Computed values

Task: estimate the r²SCAN result for Nb3Se2Te4 in #156.
Answer: calculated band gap 0.00 eV